| compound | case | functional | remark | entropy of reaction at 298 K and 1 bar [J/(mol K)] | ΔZPVE from reactants to products [kJ mol⁻¹] |
|---|---|---|---|---|---|
| formation of RhH(Me-amd)(CH3O)(CO)2 from Rh(Me-amd)(CO)2 and CH3OH by gas-phase oxidative addition | Me-amd: N,N'-dimethylacetamidinate | ωB97X-D3(BJ) | a species has a lower, rearranged form | -175.7 | -0.9 |